According to HSE06 on r2SCAN geometries, a Zn atom (bonded to 3 O; to 4 O without the defect; 2.77 Å from the defect) at an O vacancy holding one H (charge +1; as H on metal; the missing O was bonded to 5 Zn; nearest metals Zn at 2.1 Å, Zn at 2.1 Å, Zn at 2.4 Å, Zn at 2.4 Å and Zn at 2.8 Å) in amorphous Ga-Zn-O with Ga:Zn = 1:5 (remark: such values missed their lab check; a learned potential made the glass) has a QCC C_Q for Zn-67 of 52.2 MHz.